Calculated properties

At the r2SCAN+D3(BJ) level, Bi3SbTe4I4 (P3m1) shows an energy of formation of -0.50 eV/atom.

At the MACE-MPA-0 (machine-learned potential) level, orthorhombic ordered YGa1.5Al1.5 (Pmmm, #47) shows an energy of formation of -0.48 eV/atom.

According to r2SCAN+D3(BJ), Mg2GeO4 (Imma) has an energy of formation of -2.61 eV/atom.

At the GGA-PBEsol level, cubic BeSe4Zn3 (P-43m, #215) shows an energy of formation of -0.68 eV/atom.

According to r2SCAN+SOC, rhombohedral Al2B5N6P (R3m, #160) has an energy of formation of -0.84 eV/atom.

According to HSE06, Mg3CdZr4Zn4 (I4mm) has an energy of formation of -0.13 eV/atom.

At the SCAN+rVV10 level, Ti6AuPd (Pm-3) shows an energy of formation of -0.52 eV/atom.

At the vdW-DF-cx level, rhombohedral ordered Mg0.2Cd0.2Zn0.6S (R3m, #160) (remark: doubtful: it includes the strain energy of another functional's geometry) shows an energy of formation of -0.94 eV/atom.

According to SCAN, rhombohedral Cs2N2Te (R-3m, #166) has an energy of formation of -0.75 eV/atom.

According to HSE06, tetragonal Cs4F5In (I4, #79) (remark: doubtful: it includes the strain energy of another functional's geometry) has an energy of formation of -2.48 eV/atom.

According to r²SCAN, tetragonal CoPtSi2Sr2 (P-4m2, #115) has an energy of formation of -0.62 eV/atom.

At the HSE06 level, rhombohedral AuBiTe2 (R-3m, #166) shows an energy of formation of -0.08 eV/atom.

According to MACE-MPA-0 (machine-learned potential), Nb2W (I4/mmm) has an energy of formation of -0.04 eV/atom.

At the HSE06 level, orthorhombic CdNY3 (Pmmm, #47) shows an energy of formation of -0.84 eV/atom.

According to GGA-PBEsol, rhombohedral CoLa2Si (R3m, #160) has an energy of formation of -0.48 eV/atom.

At the GGA-PBEsol level, hexagonal AlCuN2Ti4 (P-6m2, #187) shows an energy of formation of -1.15 eV/atom.